formula; space group; case; method; remark; result
gaseous TiH2F; -; name: fluorodihydridotitanium; G0W0@ωB97X-D3(BJ)//ωB97X-D3(BJ); "not checked against measurements; an electronic state is unsure"; "binding energy of occupied level 1, counted from the highest, with levels of like energy grouped 9.3 eV; binding energy of occupied level 2, counted from the highest, with levels of like energy grouped 10.9 eV; binding energy of occupied level 3, counted from the highest, with levels of like energy grouped 10.9 eV; binding energy of occupied level 4, counted from the highest, with levels of like energy grouped 11.6 eV; binding energy of occupied level 5, counted from the highest, with levels of like energy grouped 11.8 eV; binding energy of occupied level 6, counted from the highest, with levels of like energy grouped 15.3 eV"
clean Ir(111) surface; -; recoil ejection of Ir from the surface, outward kick perpendicular to the surface on the top-layer Ir that is the highest atom, 9 Ir-Ir surface bonds, 0.76 nm² supercell at 0 K; r²SCAN; this method missed its lab check on differences between elements' cohesive energies; neutral Ir removal energy at frozen geometry 8.94 eV
diamond-cubic Ge; -; substitutional Cu, at the measured lattice, charge -1, spin 1, about C3v symmetry, nucleus: Ge with 4 Ge at 2.45 to 2.46 Å, 6.15 Å from the atom with the most spin, mean of 6 alike; HSE; "the ground state is unsure; probably depends on the cell's size; sensitive to the k-mesh; the isotropic part lacks core polarization"; "isotropic ⁷³Ge hyperfine constant -2.62 MHz; anisotropic ⁷³Ge hyperfine coupling constant b (A∥ = a + 2b) -1.08 MHz"
reaction H2O* → OH* + H* on Ru(10-15) precovered with 0.6 p-cymene per nm²; -; 1.69 nm² cell, cymene: p-cymene; RPBE//rev-vdW-DF2; "the search may have missed a lower arrangement of the layer; any barrier to entering the layer is left out"; apparent activation barrier, referenced to the gas-phase reactant 0.62 eV
bare bixbyite In2O3(111); -; recoil ejection of In from the surface, 25° off-normal (outward) kick at a random open azimuth to the In with 5 In-O bonds to the surface, height 0.87 Å below the highest atom, 17.47 eV, one trajectory, 1.78 nm² cell, 0 K; r²SCAN molecular dynamics; -; "maximum restoring force on the In atom 3.45 eV/Å; upward displacement of the In atom at maximum force 2.63 Å; polar emission angle as the In comes clear of the surface 37 deg; kinetic energy of In parallel to the surface at the moment of escape 1.45 eV; instantaneous kinetic energy of the substrate atoms as the In breaks clear 1.41 eV; greatest atomic displacement in the substrate at the instant the recoiling In escapes 1.71 Å"
RuOF4 + SiCl4 → RuOClF3 + SiCl3F (gas-phase ligand exchange); -; -; ωB97X-D3(BJ); -; "entropy of the singlet transition state relative to the separated reactants at 298 K and 1 bar -169.5 J/(mol K); zero-point energy correction to the activation enthalpy from separated reactants (singlet pathway) 1.7 kJ/mol"
anatase TiO2; I41/amd, No. 141; Co on the Ti site, charge 0, spin 1/2, about C2v symmetry, nucleus: O with 1 Co at 1.77 Å and 2 Ti at 2.00 Å, 1.77 Å from the atom with the most spin; HSE; a lower, rearranged state exists; "isotropic part of the ¹⁷O hyperfine tensor -13.1 MHz; anisotropic ¹⁷O hyperfine coupling constant b (A∥ = a + 2b) -28.1 MHz; oxygen-17 quadrupole coupling constant (QCC) -4.47 MHz; EFG asymmetry (Vxx − Vyy)/Vzz 0.04; N↑ − N↓ in the atom's Voronoi cell 0.128 electrons; s contribution to the site's PAW-sphere spin magnetisation 0.002 electrons"
SrTiO3/SrHfO3 superlattice (perovskite structure, (001) orientation); -; alternating 3 and 1 cation planes, zero stress; LDA; not checked against measurements; energy of formation from the perovskites, 0.75 SrTiO3 + 0.25 SrHfO3 46.0 meV per formula unit